With PBE, we obtain for V_{Pt}⁰ in L12 Pd₃Pt (in the platinum-rich limit, using a cell of 32 atoms) an E_form of 1.31 eV. Calculations on V_{Al}⁰ in AlGaO₃ [R3c] (pure-element reservoirs, 40-atom supercell) with r2SCAN+D4 yield an E_form of 13.21 eV. Calculations on V_{Te}⁰ (next to 3 Ge and 3 Sb) in GeSb₂Se₂Te₂ [R3m] (pure-element reservoirs, 28-atom supercell) with MACE-MPA-0 (machine-learned potential) (remark: doubtful: it includes the strain energy of another functional's geometry) yield an E_form of 1.10 eV. With PBEsol, we obtain for V_{O}⁰ (site 9 of 10) in kyanite (Al₂SiO₅) [P1̄] (pure-element reservoirs, 32-atom supercell) an E_form of 6.17 eV.